r²SCAN+rVV10 predicts that ordered In₀.₅Ga₀.₅S₀.₅Se₀.₅ (Pm, No. 6) has a hole mass (harmonic mean over directions) of 0.379 m_e.